Simulation summary

We ran HSE06 on a neutral native Au interstitial in Au5Ag7 in Pmm2, No. 25 (supercell size: 36 atoms) (remark: doubtful) and found that its D(E) averaged from about 0.4 eV below to about 0.4 eV above EF is 0.214 states/eV per atom.